- hydroxylated α-Al₂O₃(0001) surface with 15.3 bridging OH groups per nm², band of the antisymmetric Mo-F stretch of F bonded to Mo (mixed with the bend of OH bonded to two Al; the lower in wavenumber of 2 such; one mode per cell) at the reacting site after the step O-H* + MoF6 → O-MoF5* + HF, 1.4 nm² cell: PBEsol (remark: not checked against measurements; the product may have lower forms; less sure, as it couples to atoms that were held) IR band intensity per simulation cell (electric field along the surface normal) 12 km/mol
- clean AlN(10-10), band of the N-H stretch of NH bonded to three Al (one mode per cell) at the reacting site after the step N2H4(g) → N2H3* + H* (at two bonded surface atoms (bare Al and bare N)), 1.2 nm² cell: r2SCAN+rVV10 (remark: not checked against measurements; the product may have lower forms) IR band intensity per simulation cell (electric field along the surface normal) 3.2 km/mol
- bare (1̄11) surface of monoclinic HfO₂, band of the antisymmetric C-H stretch of CH3 bonded to Si (6 modes per cell) at the reacting site after the step SiMe3(NMe2) → SiMe3* + NMe2*, 1.3 nm² cell: rev-vdW-DF2 (remark: not checked against measurements; the product may have lower forms) IR band intensity per simulation cell (electric field along the surface normal) 21 km/mol
- (2×1) reconstruction of clean Si(001), band of the rock of SiH2 bonded to C and Ge (mixed with the rock of CH3 bonded to Si; one mode per cell) at the reacting site after the step SiH3CH3(g) → SiH2CH3* + H* (at the two atoms of one dimer (bare Si and bare Ge)), 2.4 nm² cell: PBEsol (remark: not checked against measurements; the product may have lower forms) IR band intensity per simulation cell (electric field along the surface normal) 0.7 km/mol